{"formula": "YNi₄P₃", "sg": "P4/mmm, no. 123", "xc": "r2SCAN", "R(450 nm) [%]": 40, "R(550 nm) [%]": 45, "R(633 nm) [%]": 45, "R(650 nm) [%]": 45}
{"formula": "HoCu₄Ag", "sg": "F4̄3m, no. 216", "xc": "r2SCAN", "R(450 nm) [%]": 53, "R(550 nm) [%]": 62, "R(633 nm) [%]": 57, "R(650 nm) [%]": 55}